Compound & Case & Functional & Remark & Result \\
\hline
monoclinic hafnia & S–Ba complex (S$_{\mathrm{O}}$–Ba$_{\mathrm{Hf}}$), charge -2, on the O site with 3 Hf at 2.04 to 2.14 Å & r2SCAN & such values missed their lab check & initial-state O 1s binding-energy shift from the perfect crystal (one atom 3.6 Å from the defect's centre) -0.75 eV; initial-state O 1s binding-energy shift from the perfect crystal (one atom 3.7 Å from the defect's centre) -0.86 eV; initial-state O 1s binding-energy shift from the perfect crystal (one atom 3.8 Å from the defect's centre) -0.32 eV; initial-state O 1s binding-energy shift from the perfect crystal (one atom 4.0 Å from the defect's centre) -0.61 eV; initial-state O 1s binding-energy shift from the perfect crystal (one atom 4.4 Å from the defect's centre) -0.66 eV; initial-state O 1s binding-energy shift from the perfect crystal (one atom 5.4 Å from the defect's centre) -0.62 eV \\
A-lanthana & H–Zr complex (H$_{\mathrm{i}}$–Zr$_{\mathrm{La}}$), charge 0, on the O site with 4 La at 2.37 to 2.45 Å & r2SCAN & such values missed their lab check & initial-state O 1s binding-energy shift from the perfect crystal (one atom 4.4 Å from the defect's centre) 0.34 eV \\